First-principles data

compound & space group & functional & remark & surface energy γ [J/m²] \\
\hline
BaBi$_6$V$_4$O$_{20}$ ($\bar{2}$11) surface & P$\bar{1}$, triclinic & DFT-r2SCAN & may be polar & 0.7 \\
Al$_4$SiO$_8$ (001) surface & C2/m, monoclinic & DFT-r2SCAN & - & 1.2 \\